DFT results

We ran PBEsol on AlIn2La6 (P-62m) and found that its elastic constant C33 is 51.14 GPa, its elastic constant C44 is 19.83 GPa, its Poisson's ratio (Hill average) is 0.383, its longitudinal speed of sound in a polycrystal is 3.026 km/s, its transverse speed of sound in a polycrystal is 1.319 km/s and its elastic Debye temperature is 140.5 K.
We ran PBEsol on a (0001)-oriented surface of Al2Pt3 (P6_3/mmc) (13.0 Å thin film) and found that its computed band gap is 0.0 eV.
When a (010)-oriented surface of AsMoP (Cmc2_1) (17.2 Å thin film) is calculated with r2SCAN, the surface energy is 1.1 J/m2.
We ran r2SCAN on Co3Pt2Al (P4/mmm) and found that its net moment is 1.0 μB/atom.
We ran optPBE-vdW on a (11-20)-oriented surface of Mg2Pd3Sn2 (R3m) (4.5 Å thin film) and found that its density of states within about 0.2 eV of the Fermi level is 0.515 states/eV per atom.
We ran HSE12 on a neutral Vac_Zn center in La2Ni2Zn (Immm) (30-site supercell) and found that its density of states within about 0.4 eV of the Fermi level is 0.523 states/eV per atom.
When a Cd_Hg center (site 1 of 2) in elemental mercury (P6_3/mmc) (25% Cd substitution) is calculated with HSE06, the computed gap between filled and empty levels is 0.000 eV.
When AuPt3Si4Sr2 (P-4m2) is calculated with HISS, the density of states within about 0.4 eV of the Fermi level is 0.332 states/eV per atom.